Computed values

[RhCl6]³⁻(aq), octahedral, singlet | ωB97M-V/SMD//B3LYP-D4 with no outer waters | Rh charge in Knizia's intrinsic atomic orbital scheme 0.91 e | ⟨q_IAO⟩ of the Cl ligands -0.65 e
[Rh(OH)3(H2O)3] dissolved in water, octahedral, singlet | ωB97M-V/SMD//B3LYP-D4 with no outer waters | Rh charge in Knizia's intrinsic atomic orbital scheme 1.33 e | mean IAO partial charge on the OH ligands -0.59 e | average IAO charge per water ligand 0.15 e | most positive IAO partial charge among the hydrogen atoms 0.436 e
aqueous [RhCl(H2O)5]²⁺ ion, octahedral, singlet | ωB97M-V/SMD//B3LYP-D4 with no outer waters | Rh charge in Knizia's intrinsic atomic orbital scheme 1.33 e | IAO atomic charge of the chlorine ligand -0.51 e | average IAO charge per water ligand 0.24 e | most positive IAO partial charge among the hydrogen atoms 0.454 e